amorphous TaTbO4 on 4H-SiC / r²SCAN with hybrid band edges (remark: a learned potential made the glass; this method failed a lab check: barrier for electrons; 4f levels left out) / conduction band step from the semiconductor to the insulator 0.274 eV
cubic Ir(100)/tetragonal LaSF(001) interface / r²SCAN+rVV10 with HSE06 band edges (remark: this method failed a lab check: a barrier's change between two metals on one substrate) / Schottky barrier Φ_n -0.0163 eV / Schottky barrier Φ_p 2.37 eV
cubic Ag(111)/tetragonal Dy2O2Te(103) interface / r²SCAN+rVV10 with HSE06 band edges (remark: this method failed a lab check: a barrier's change between two metals on one substrate; 4f levels left out) / Schottky barrier Φ_n 0.643 eV / Schottky barrier Φ_p 1.03 eV
1L-SnSe supported on Al(110) / r²SCAN+rVV10 with HSE06 band edges (remark: the sheet didn't stay whole; this method failed a lab check: a barrier's change between two contacts, against spectra) / Schottky barrier Φ_n 0.572 eV / Schottky barrier Φ_p 0.973 eV